DFT results

We ran r2SCAN meta-GGA on SmIrIn2 (Cmcm) and found that its volume per atom is 22 A^3/atom. We ran r2SCAN meta-GGA on TiMg6O8 (Fm-3m, #225) and found that its volume per atom is 10 A^3/atom. We ran G₀W₀@r²SCAN (with r²SCAN's spin-orbit coupling added) on MgBi2O4 (C2/m, #12) and found that its calculated smallest direct gap from G0W0 with spin-orbit coupling is 4.01 eV and its lowest direct bandgap relative to the fundamental bandgap (one-shot GW with spin-orbit interaction) is 0.50 eV. When HgCu2SiSeS3 (Cm, #8) is calculated with the study of doping limits (r²SCAN, against HSE06's band edges), the n-type Fermi-level pinning position below the conduction band edge is 0.63 eV and the E_pin(p-type) − E_VBM is 0.06 eV.